Simulation summary

Crystal, Symmetry, Method, Result
Y6MgCo2, Immm, r²SCAN, volume 26.0 Å³ per atom
cubic Bi4Ca12N3Se, Im-3m, r2SCAN+rVV10, nearest neighbours (Ca–N) 2.28 Å; nearest neighbours (Ca–Se) 2.73 Å; nearest neighbours (Ca–Bi) 3.54 Å
tetragonal Ga3Ni12Fe, P4/mmm, r²SCAN, mean Bader charge (Fe) 0.54 e; mean Bader charge (Ni) -0.16 e; mean Bader charge (Ga) 0.45 e
monoclinic In3Y2DyTe6, C2/m, r2SCAN+rVV10, nearest neighbours (Dy–Te) 3.08 Å; nearest neighbours (Y–Te) 3.09 Å; nearest neighbours (In–Te) 3.37 Å
V3NiGa4, Pmn21, r²SCAN, net magnetic moment 0.00 μB per atom
orthorhombic HgCaK2Sb2, Ibam, r2SCAN+rVV10, nearest neighbours (Hg–Sb) 3.01 Å; nearest neighbours (Ca–Sb) 3.10 Å; nearest neighbours (K–Sb) 3.45 Å
triclinic C20H18N2O6, P-1, r2SCAN+rVV10, elastic constant (C11) 22.9 GPa; elastic constant (C12) 7.6 GPa; elastic constant (C13) 6.9 GPa; elastic constant (C22) 19.8 GPa; elastic constant (C23) 17.4 GPa; elastic constant (C33) 33.2 GPa
triclinic C14H13NO5, P-1, r2SCAN+rVV10, hole mass (at 18° from a) 6.9 m_e; hole mass (at 10° from [1−11]) 14 m_e; hole mass (at 3° from [011]) 19 m_e
orthorhombic KPSeS2, Immm, r2SCAN+rVV10, mean electron effective mass 0.69 electron masses
monoclinic ZnCuAs2O7, P21/c, r2SCAN+U, mean Bader basin volume (Cu) 10.4 Å³; mean Bader basin volume (Zn) 9.3 Å³; mean Bader basin volume (As) 7.5 Å³; mean Bader basin volume (O) 14.0 Å³
cubic silver hexafluoroantimonate(V), Fm-3m, r²SCAN, bulk over shear modulus 5.20; longitudinal sound speed 3.32 km/s; transverse sound speed 1.30 km/s; mean sound speed 1.47 km/s; Debye temperature 161 K; minimum lattice thermal conductivity 0.45 W/(m K)
orthorhombic RuFeBa4O8, Cmmm, r2SCAN+U, "electrons per atom (filled shells, O 2p) 5.2; band centre from the valence band top (filled shells, O 2p) -2.16 eV"
La2PdO4, P4/ncc, r²SCAN, computed band gap 1.93 eV
monoclinic Ag2IrLa8, C2/m, r²SCAN, states at Fermi level with spin-orbit coupling 0.96 per eV per atom
Rb2AgNbO4, I-4, HSE06, computed least direct gap 4.56 eV; computed band gap with spin-orbit coupling 3.59 eV
Cs3Zn2PaO6, P-3m1, r²SCAN, electron mass (in the ab plane) 0.95 m_e; electron mass (along c) 7.0 m_e